Simulation summary

BeHfSi(11-20) slab [P6₃/mmc], slab thickness = 7.4 Å; GAM; WF 4.70 eV
CrIr(101) slab [P4/mmm], slab thickness = 8.6 Å; vdW-DF; WF 4.88 eV
HfZrN2 [Pmmn], (100) surface, 14.1 Å film; r2SCAN; WF 3.91 eV
AuAg2In [I-4m2], (100) surface, 4.2 Å film; PBEsol; WF 4.44 eV
Ca2Pd3Sb [P63/mmc], (10-10) surface, 4.8 Å film; r²SCAN+SOC; WF 3.05 eV
BaAg2Al2 [P4/nmm], (100) surface, 9.2 Å film; SOGGA; WF 3.31 eV
MgPd₈(100) slab [I4/mmm], slab thickness = 8.3 Å; r2SCAN; WF 4.59 eV
Ni₃Au₂In₂(0001) slab [R-3m], slab thickness = 20.0 Å; LDA; WF 4.97 eV
GaAlAsSb(010) slab [Cm], slab thickness = 10.6 Å; MS1; WF 4.41 eV
MgRuCoGe(110) slab [F-43m], slab thickness = 18.8 Å; r²SCAN+rVV10; WF 4.32 eV
TiBi₂(010) slab [Fddd], slab thickness = 10.1 Å; HSE06; WF 4.21 eV
Pt₃Au₂, slab model of the (0001) surface, approx. thickness: 12 Å, orientation: {111} (parent cubic basis), substitution: Pd for outermost Pt; LDA (remark: doubtful); WF 5.72 eV
BaMn₂Ge₂(100) slab [I4/mmm], slab thickness = 4.0 Å; PBEsol+SOC; WF 3.24 eV
VWFe2, (110) film, about 8 Å thick, with Ni for the outermost Fe; PBEsol; WF 4.43 eV
Au2Cu3Al2, (001) film, about 13 Å thick (on the ordered crystal's own axes); TASK; WF 4.05 eV
Lu₂Cu₂In(100) slab [P4/mbm], slab thickness = 3.6 Å; BEEF-vdW; WF 3.36 eV
BaPdP(11-20) slab [P6₃/mmc], slab thickness = 6.2 Å; PBEsol; WF 3.03 eV
TiNi₈(100) slab [I4/mmm], slab thickness = 7.4 Å; r2SCAN; WF 4.55 eV
Y2Pd6B [R-3m], (0001) surface, 4.6 Å film; HSE06; WF 4.14 eV
Ti₆C₂O(001) slab [P4₂/mnm], slab thickness = 13.7 Å; r2SCAN; WF 3.17 eV
YNi₂Cu₄, slab model of the (101) surface, film thickness ~8 Å, plane indexed on the ordered lattice, Au replacing the outermost Cu atoms; rev-vdW-DF2; WF 5.14 eV
YPdBC, (100) film, about 9 Å thick (on the ordered crystal's own axes); HSE06; WF 3.51 eV
Ca₃CuN₂O(110) slab [P4/mmm], slab thickness = 12.3 Å; r²SCAN+rVV10; WF 3.42 eV
Ti₅MoCu₂(100) slab [I4/mmm], slab thickness = 6.7 Å; r2SCAN; WF 4.24 eV